{"formula": "tetragonal HfO4Si", "sg": "No. 141", "case": "Al_Si–N_O, charge +3, spin 1/2, about C1 symmetry, nucleus: Hf with 8 O at 2.00 to 2.41 Å, 3.29 Å from the atom with the most spin", "xc": "DFT-HSE06", "remark": "the isotropic part lacks core polarization", "principal ¹⁷⁷Hf hyperfine value (smallest in size) [MHz]": 18.2, "principal ¹⁷⁷Hf hyperfine value (middle in size) [MHz]": 18.5, "principal ¹⁷⁷Hf hyperfine value (largest in size) [MHz]": 27.3}
{"formula": "HfO2", "sg": "Pca21", "case": "Al on Hf's site next to interstitial H, charge -1, spin 1/2, about C1 symmetry, nucleus: Hf with 7 O at 2.05 to 2.23 Å, 3.44 Å from the atom with the most spin", "xc": "DFT-HSE06", "remark": "hardly checked against measurements for such a metal; this charge is never the stable one; the electron may be partly the host's own; the orbital term is left out, and may be large; the isotropic part lacks core polarization", "principal ¹⁷⁷Hf hyperfine value (smallest in size) [MHz]": 29.6, "principal ¹⁷⁷Hf hyperfine value (middle in size) [MHz]": 31.8, "principal ¹⁷⁷Hf hyperfine value (largest in size) [MHz]": 32.8}
{"formula": "HfO4Zr", "sg": "No. 7", "case": "Ga_Hf–Ga_Hf, polar orthorhombic phase, Hf and Zr in alternate (001) planes, charge -1, spin 1/2, about C1 symmetry, nucleus: Hf with 7 O at 2.04 to 2.31 Å, 3.6 Å from the atom with the most spin", "xc": "DFT-HSE06", "remark": "this charge is never the stable one; the isotropic part lacks core polarization", "principal ¹⁷⁷Hf hyperfine value (smallest in size) [MHz]": -6.14, "principal ¹⁷⁷Hf hyperfine value (middle in size) [MHz]": -7.87, "principal ¹⁷⁷Hf hyperfine value (largest in size) [MHz]": -7.92}